First-principles data

DFT (r2SCAN) run on non-crystalline InGaZnO4, Ga atom (bonded to 5 O; to 4 O without the defect; 2.96 Å from the defect) at interstitial H (charge +1; as a hydroxyl; nearest metals Zn at 2.5 Å, In at 2.6 Å, Ga at 3.0 Å, In at 3.0 Å and In at 3.2 Å) (remark: not checked against measurements; a learned potential made the glass; includes a lasting rearrangement of the glass; without the cell's charged background, about 0.2 eV higher per unit of positive charge; with the core hole its sign may differ) finished: Ga 1s binding energy shift in the initial-state approximation, relative to the Ga mean in the pristine film = -0.06 eV, Ga 1s binding energy shift without final-state effects, relative to the same atom in the absence of the defect = -0.15 eV